Computed values

Compound  Symmetry  Method  Volume [Å^3/atom]
CsKH2Br4  I422  OFR2  30.2
ordered Cd₀.₂Mg₀.₂Zn₀.₆S₀.₄Te₀.₆  Cm, monoclinic  SOGGA  25.9